GeTi$_3$O$_8$ [P312, trigonal], uniaxial strain ε = -3% along [0001] by rigid-ion Morse (force field) (remark: doubtful) => strain energy per atom 7.019 meV atom⁻¹, axial stress under uniaxial loading (tensile positive) -3.231 GPa
Fe$_4$Co [Fmmm, orthorhombic], uniaxial strain ε = +1% along [010] by MEAM (force field) => cell volume per atom 12 Å³ per atom